{"compound": "La4CoBi2", "space_group": "No. 65", "method": "BEEF-vdW", "DOS within ~0.4 eV of EF [states/eV per atom]": 0.819}
{"compound": "B20 NiSi", "space_group": "No. 198", "system": "point defect Sn(Si), dopant: Sn, 6.25%", "method": "r2SCAN+rVV10", "DOS within ~0.4 eV of EF [states/eV per atom]": 0.338}
{"compound": "ScZr3Sn2", "space_group": "No. 115", "system": "neutral point defect V(Sn), 24-atom supercell", "method": "DFT-PBEsol", "DOS within ~0.4 eV of EF [states/eV per atom]": 0.976}
{"compound": "Nb6PtAg", "space_group": "No. 200", "system": "point defect Li(Ag), 1 of 4 replaced", "method": "SG4", "DOS within ~0.4 eV of EF [states/eV per atom]": 1.017}
{"compound": "NbMoCo4", "space_group": "No. 166", "system": "neutral point defect V(Co) (site 1 of 3), 36-atom supercell", "method": "DFT (r2SCAN)", "DOS within ~0.4 eV of EF [states/eV per atom]": 1.093, "spin polarisation in the vicinity of the Fermi level [%]": -15.70, "net spin magnetisation per cell [μ_B]": 44.43, "maximum atom-resolved spin moment [μ_B]": 1.899}
{"compound": "Au", "space_group": "I4/mmm", "method": "DFT (r2SCAN)", "DOS within ~0.4 eV of EF [states/eV per atom]": 0.265}
{"compound": "MgPtIn4", "space_group": "No. 140", "system": "point defect Ni(Pt), 1 of 4 replaced", "method": "WC", "DOS within ~0.4 eV of EF [states/eV per atom]": 0.389}
{"compound": "Ir2ZnAl", "space_group": "No. 123", "system": "neutral point defect V(Ir), 32-atom supercell", "method": "DFT-PBEsol", "DOS within ~0.4 eV of EF [states/eV per atom]": 0.361}